crystal & space group & system & theory & remark & substitution energy [eV] \\
\hline
calcium silicon nitride & Pna2$_{1}$ & substitutional C impurity at the N site (site 1 of 2), 1 of 16 replaced & r2SCAN+D3(BJ)-ATM & - & 4.2 \\
Nb$_{3}$Si$_{2}$ & P4/mbm & substitutional Cd impurity at the Si site, 1 of 12 replaced & vdW-DF3-opt1 & doubtful: it includes the strain energy of another functional's geometry & 2.5 \\
Ag$_{2}$Cr$_{2}$SiS$_{6}$ & C2/m & substitutional P impurity at the S site (3-fold site), 1 of 18 replaced & DFT-PBEsol & not the ground state & 1.2 \\
Ti$_{2}$FeIr & Fm$\bar{3}$m & substitutional Ru impurity at the Fe site, 1 of 8 replaced & PET-OMat-S (machine-learned potential) & - & -0.6 \\